Relaxed structures from a DFT study of Cl on As's site in Al2SbAs (P-4m2)

They can include metastable forms and reference structures, such as a clean host or a free molecule. Learned potentials proposed many of the starting structures, and made any amorphous part.

A periodic cell (Al24As11ClSb12), relaxed in DD-RSH-CAM:
48
Lattice="-4.1789 -8.3578 -5.9181 4.1789 -8.3578 5.9181 -8.3578 4.1789 5.9181" pbc="T T T"
Cl -2.872 -5.471 -2.972
As -6.441 -6.259 -2.945
Al -1.635 -8.209 -2.046
Al -2.129 -12.467 -1.68
Al -6.158 -8.379 -1.622
Al -6.313 -4.145 -1.632
Al -2.266 -3.784 -1.443
Sb -3.872 -8.265 -0.291
Sb -0.057 -4.202 -0.06
Sb -4.181 -12.502 -0.027
Sb -8.338 -4.277 -0.009
Sb -4.315 -4.127 0.105
Al -0.398 -14.439 1.433
Al -4.137 -10.315 1.435
Al -8.297 -6.405 1.532
Al -4.147 -6.345 1.524
Al 0 -2.077 1.526
Al -0.057 -10.387 1.611
Al -0.046 -6.29 1.589
Al -4.197 -2.035 1.655
Al -8.488 -2.555 1.993
As -10.417 -6.274 2.834
As -6.206 -10.429 2.909
As 2.046 -10.266 2.949
As -2.054 -2.106 2.929
As -2.147 -10.409 2.95
As -6.211 -6.34 2.952
As -2.124 -6.339 2.991
As -6.237 -2.149 3.03
Al -6.239 -12.507 4.307
Al 2.059 -8.213 4.348
Al -2.075 -4.205 4.284
Al -6.252 -0.047 4.338
Al -6.189 -8.406 4.368
Al -2.229 -8.414 4.449
Al -6.165 -4.247 4.356
Sb -8.399 -8.213 5.807
Sb -8.337 -12.442 5.936
Sb -0.051 -8.328 5.938
Sb -8.293 -4.183 5.904
Sb -4.096 -0.126 5.869
Sb -4.101 -4.304 5.958
Sb -4.273 -8.679 6.194
Al -4.213 -6.405 7.532
Al -0.139 -6.226 7.507
Al -4.147 -2.171 7.506
As -6.275 -2.026 8.827
As -2.166 -6.287 8.932

A periodic cell (Al24As11ClSb12, charge +1, net moment 1 μB), relaxed in DD-RSH-CAM:
48
Lattice="-4.1789 -8.3578 -5.9181 4.1789 -8.3578 5.9181 -8.3578 4.1789 5.9181" pbc="T T T"
As -6.451 -6.243 -2.941
Al -6.325 -8.354 -1.652
Al -2.087 -12.596 -1.599
Al -6.332 -4.146 -1.611
Al -2.021 -3.997 -1.563
Al -2.124 -8.754 -1.389
Sb -4.178 -4.213 -0.086
Sb -0.005 -12.57 0.014
Sb -8.352 -8.336 0.006
Sb -4.265 -8.34 -0.012
Sb -8.393 -4.123 0.05
Al -4.114 -2.102 1.522
Al -8.1 -1.985 1.524
Al -0.238 -14.643 1.623
Al -4.218 -10.455 1.574
Al -0.044 -10.464 1.572
Al -4.156 -6.252 1.578
Al -0.021 -6.256 1.582
Al -8.306 -6.249 1.584
Al 0.002 -2.06 1.582
As -2.128 -10.43 2.929
As -10.423 -6.348 2.9
As -2.088 -6.253 2.941
As -2.071 -2.09 2.93
As -6.288 -10.437 2.951
As -6.238 -6.277 2.954
As -6.142 -2.076 2.971
Cl -9.966 -1.794 2.991
Al -6.294 -12.495 4.334
Al -6.279 -8.372 4.321
Al -2.082 -8.345 4.282
Al 2.076 -8.341 4.302
Al -6.233 -4.187 4.288
Al -2.087 -4.164 4.299
Al -6.237 0.035 4.308
Sb -4.162 -8.287 5.88
Sb -0.012 -8.344 5.896
Sb 4.15 -8.33 5.921
Sb -8.32 -4.17 5.897
Sb -0.009 -4.18 5.898
Sb -4.169 -4.145 5.901
Sb -8.312 0.022 5.925
Al -0.118 -6.258 7.489
Al -4.196 -6.22 7.496
Al -4.193 -2.071 7.5
As -6.297 -6.23 8.815
As -6.283 -2.104 8.846
As -2.156 -6.232 8.895

A periodic cell (Al24As11ClSb12, charge -2), relaxed in DD-RSH-CAM:
48
Lattice="-4.1789 -8.3578 -5.9181 4.1789 -8.3578 5.9181 -8.3578 4.1789 5.9181" pbc="T T T"
Al -4.022 -6.702 -4.088
As -6.255 -6.34 -2.984
Cl -2.341 -5.038 -2.802
Al -2.046 -7.903 -2.565
Al -6.226 -4.221 -1.677
Al -2.007 -12.466 -1.564
Al -6.198 -8.378 -1.555
Al -2.161 -3.483 -1.296
Sb -0.207 -8.374 -0.228
Sb -3.933 -8.279 -0.223
Sb -8.289 -4.302 -0.089
Sb -4.154 -12.498 -0.005
Sb -0.015 -4.21 0.025
Sb 0.013 -12.765 0.142
Sb -4.27 -4.095 0.126
Al -0.058 -10.436 1.45
Al -4.151 -10.317 1.491
Al -0.052 -6.399 1.522
Al -8.316 -6.361 1.556
Al -4.167 -6.34 1.551
Al 0.084 -2.127 1.581
Al -4.169 -2.022 1.694
Al -8.442 -2.517 1.887
As -6.225 -10.446 2.941
As -2.097 -10.447 2.93
As 2.009 -10.136 2.864
As -10.375 -6.229 2.936
As -6.236 -6.327 2.983
As -2.104 -6.338 2.986
As -6.227 -2.117 3.026
As -2.016 -2.103 2.957
Al -6.246 -12.57 4.293
Al 2.045 -8.155 4.263
Al -2.065 -4.208 4.302
Al -6.276 -0.026 4.341
Al -6.278 -8.41 4.413
Al -2.181 -8.428 4.415
Al -6.286 -4.22 4.374
Sb -0.005 -8.339 5.924
Sb -4.153 -4.283 5.928
Sb -4.146 -0.104 5.901
Sb -4.242 -8.635 6.116
Al -4.208 -6.382 7.519
Al 0.005 -6.248 7.51
Al -4.161 -2.165 7.516
As -6.297 -1.947 8.809
As -2.097 -6.309 8.865
Sb -4.227 -4.286 11.706

A periodic cell (Al24As11ClSb12, charge -1, net moment 1 μB), relaxed in DD-RSH-CAM:
48
Lattice="-4.1789 -8.3578 -5.9181 4.1789 -8.3578 5.9181 -8.3578 4.1789 5.9181" pbc="T T T"
Al -4.063 -6.689 -3.863
As -2.094 -10.546 -2.855
As -6.37 -6.334 -2.916
Al -2.535 -8.239 -1.982
Al -6.315 -4.22 -1.604
Al -1.985 -12.643 -1.492
Al -6.332 -8.387 -1.527
Al -1.983 -3.839 -1.536
Sb -0.299 -8.364 -0.241
Sb -4.15 -4.274 -0.083
Sb -0.043 -0.065 0.029
Sb -8.402 -8.353 0.075
Sb -4.228 -8.428 0.055
Sb -8.383 -4.162 0.087
Sb 0.044 -12.81 0.25
Al -0.109 -10.456 1.437
Al -7.955 -1.94 1.428
Al -0.033 -6.4 1.512
Al -4.063 -2.154 1.544
Al -4.222 -10.508 1.629
Al -4.197 -6.326 1.606
Al 0.063 -2.146 1.638
Al -8.389 -6.272 1.688
As -2.11 -10.487 2.94
As -2.077 -6.269 2.913
As 2.044 -6.284 2.938
Cl -9.684 -1.382 2.882
As -6.301 -10.471 3
As -6.278 -6.295 3.007
As -6.089 -2.11 2.985
As -2.041 -2.112 2.98
Al -2.036 -8.36 4.231
Al 2.097 -8.335 4.293
Al -2.092 -4.206 4.319
Al -6.245 0.008 4.319
Al -6.307 -12.54 4.375
Al -6.37 -8.401 4.388
Al -6.359 -4.203 4.355
Sb -4.125 -8.254 5.795
Sb 0.008 -8.392 5.9
Sb -4.21 -4.156 5.905
Sb 0.009 -4.224 5.926
Sb -8.31 -0.03 5.961
Al -0.047 -6.311 7.518
Al -4.175 -6.235 7.501
Al -4.21 -2.103 7.555
As -6.333 -6.156 8.746
As -2.115 -6.261 8.898

A periodic cell (Al24As11ClSb12), relaxed in HSE06:
48
Lattice="-4.1789 -8.3578 -5.9181 4.1789 -8.3578 5.9181 -8.3578 4.1789 5.9181" pbc="T T T"
Al -4.07 -6.709 -3.891
As -2.067 -10.504 -2.865
As -6.341 -6.302 -2.897
Al -2.558 -8.229 -1.955
Al -6.286 -4.178 -1.584
Al -2.013 -12.597 -1.458
Al -6.334 -8.361 -1.512
Al -1.979 -3.781 -1.532
Sb -0.287 -8.328 -0.245
Sb -4.127 -4.226 -0.066
Sb -4.187 -12.548 0.033
Sb -0.041 -0.062 0.013
Sb -4.24 -8.4 0.067
Sb -8.4 -8.311 0.074
Sb -8.368 -4.108 0.082
Sb 0.055 -12.798 0.241
Al -0.093 -10.444 1.429
Al -7.943 -1.902 1.439
Al -0.023 -6.343 1.505
Al -4.205 -10.474 1.64
Al -4.184 -6.289 1.603
Al -4.044 -2.115 1.556
Al 0.083 -2.132 1.633
Al -8.364 -6.223 1.665
As -2.065 -6.232 2.918
As 2.055 -6.227 2.942
Cl -9.695 -1.331 2.904
As -2.087 -10.45 2.953
As -6.288 -10.439 3.006
As -6.267 -6.27 3.009
As -6.077 -2.071 2.991
As -2.016 -2.072 2.986
Al -2.028 -8.319 4.245
Al 2.088 -8.28 4.3
Al -2.087 -4.165 4.325
Al -6.237 0.046 4.326
Al -6.291 -12.507 4.382
Al -6.327 -8.375 4.405
Al -6.353 -4.171 4.352
Sb -4.102 -8.222 5.812
Sb 0.015 -8.367 5.91
Sb -4.21 -4.111 5.903
Sb -8.303 0.003 5.947
Al -0.024 -6.285 7.517
Al -4.165 -6.19 7.493
Al -4.194 -2.063 7.543
As -6.329 -6.096 8.744
As -2.098 -6.225 8.895

A periodic cell (Al24As11ClSb12), relaxed in DD-RSH-CAM:
48
Lattice="-4.1789 -8.3578 -5.9181 4.1789 -8.3578 5.9181 -8.3578 4.1789 5.9181" pbc="T T T"
Al -4.064 -6.706 -3.913
As -2.06 -10.505 -2.881
As -6.336 -6.305 -2.916
Al -2.551 -8.225 -1.978
Al -6.28 -4.182 -1.602
Al -1.975 -3.792 -1.558
Al -2.003 -12.601 -1.478
Al -6.326 -8.367 -1.536
Sb -0.283 -8.334 -0.271
Sb -4.121 -4.238 -0.084
Sb -4.232 -8.407 0.045
Sb -0.037 -0.064 -0.005
Sb -8.392 -8.316 0.053
Sb -8.363 -4.113 0.067
Sb 0.063 -12.804 0.226
Al -0.087 -10.45 1.411
Al -7.943 -1.904 1.427
Al -0.015 -6.352 1.484
Al -4.038 -2.122 1.534
Al -4.201 -10.48 1.617
Al -4.176 -6.299 1.587
Al -8.359 -6.231 1.648
Al 0.088 -2.135 1.615
As -2.082 -10.456 2.933
As -2.055 -6.236 2.899
As 2.061 -6.231 2.924
Cl -9.693 -1.336 2.884
As -6.281 -10.445 2.988
As -6.262 -6.274 2.988
As -6.07 -2.078 2.972
As -2.011 -2.08 2.964
Al -2.024 -8.323 4.223
Al 2.093 -8.287 4.28
Al -6.345 -4.177 4.332
Al -2.083 -4.17 4.306
Al -6.231 0.039 4.306
Al -6.285 -12.513 4.363
Al -6.325 -8.378 4.382
Sb -4.099 -8.227 5.793
Sb 0.019 -8.371 5.889
Sb 0 -4.198 5.93
Sb -4.206 -4.111 5.889
Sb -8.3 -0.002 5.927
Al -0.019 -6.292 7.498
Al -4.157 -6.192 7.473
Al -4.188 -2.065 7.525
As -6.321 -6.102 8.722
As -2.091 -6.231 8.877

A periodic cell (Al24As11ClSb12, charge +1, atomic moments summing to 0.3 μB), relaxed in r2SCAN+rVV10:
48
Lattice="-4.1789 -8.3578 -5.9181 4.1789 -8.3578 5.9181 -8.3578 4.1789 5.9181" pbc="T T T"
As -6.464 -6.269 -2.958
Al -6.344 -4.17 -1.65
Al -2.102 -12.541 -1.62
Al -6.321 -8.369 -1.641
Al -2.018 -8.533 -1.533
Al -2.111 -3.84 -1.402
Sb -4.19 -8.321 -0.086
Sb -0.035 -16.658 0.01
Sb -0.032 -12.545 -0.006
Sb -8.386 -4.211 -0.001
Sb -4.265 -4.205 -0.024
Al -4.21 -10.427 1.535
Al -8.11 -2.14 1.54
Al -0.246 -14.589 1.616
Al -0.061 -10.471 1.591
Al -8.324 -6.296 1.586
Al -4.178 -6.286 1.59
Al -0.039 -6.285 1.617
Al -4.13 -2.087 1.565
Al 0.007 -2.05 1.567
As -6.282 -10.435 2.932
As -2.147 -10.435 2.936
As 2.04 -10.396 2.915
As -10.433 -6.284 2.905
As 2.069 -6.256 2.934
As -2.059 -2.101 2.929
As -6.254 -6.294 2.967
As -2.119 -6.28 2.974
As -6.16 -2.101 2.995
Cl -9.922 -2.277 3.086
Al -6.311 -12.497 4.321
Al -6.297 -8.386 4.323
Al -2.121 -8.373 4.328
Al 2.065 -8.31 4.319
Al -6.235 -4.211 4.319
Al -2.098 -4.174 4.305
Al -6.257 0.022 4.308
Sb -0.025 -8.357 5.907
Sb -8.304 -4.189 5.942
Sb -4.17 -4.19 5.923
Sb -0.014 -4.174 5.893
Sb -8.327 -0.015 5.936
Sb -4.185 -0.014 5.92
Sb -4.218 -8.377 5.952
Al -4.206 -6.27 7.521
Al -0.135 -6.259 7.488
Al -4.201 -2.098 7.502
As -2.17 -6.245 8.904

A periodic cell (Al24As11ClSb12, charge +1, atomic moments summing to 0.3 μB), relaxed in r2SCAN+rVV10 with forces of up to 0.11 eV/Å left:
48
Lattice="-4.1789 -8.3578 -5.9181 4.1789 -8.3578 5.9181 -8.3578 4.1789 5.9181" pbc="T T T"
As -6.368 -6.267 -2.93
Cl -2.622 -6.06 -2.845
Al -2.068 -12.58 -1.616
Al -6.269 -8.389 -1.634
Al -6.291 -4.153 -1.615
Al -2.168 -3.992 -1.533
Al -2.069 -8.72 -1.442
Sb -4.147 -12.543 -0.009
Sb -8.328 -8.369 -0.001
Sb -4.195 -8.345 -0.01
Sb -12.497 -4.156 0.007
Sb -8.341 -4.165 0.022
Sb -4.233 -4.172 0.026
Al -0.254 -14.575 1.523
Al 0.018 -2.111 1.54
Al -4.18 -10.456 1.585
Al -0.014 -10.417 1.577
Al -8.266 -6.274 1.572
Al -4.125 -6.264 1.604
Al 0 -6.258 1.585
Al -8.111 -2.118 1.626
Al -4.076 -2.066 1.582
As -2.092 -10.431 2.939
As -10.403 -6.356 2.864
As -2.004 -2.112 2.943
As -6.246 -10.449 2.958
As -6.208 -6.286 2.971
As -2.052 -6.269 2.966
As -6.084 -2.088 2.992
Al -6.232 -12.517 4.319
Al -6.211 -8.384 4.324
Al -2.082 -8.36 4.319
Al 2.099 -8.331 4.327
Al -6.184 -4.19 4.299
Al -2.054 -4.181 4.312
Al -6.22 0.009 4.308
Sb -8.354 -0.029 5.844
Sb -8.328 -8.319 5.895
Sb 0.007 -8.345 5.908
Sb -4.133 -4.188 5.927
Sb -8.287 -4.15 5.878
Sb -4.145 -8.401 5.953
Al -4.154 -6.285 7.503
Al -0.056 -6.268 7.5
Al -4.15 -2.095 7.505
As -6.268 -6.22 8.833
As -6.25 -2.102 8.846
As -2.104 -6.261 8.895
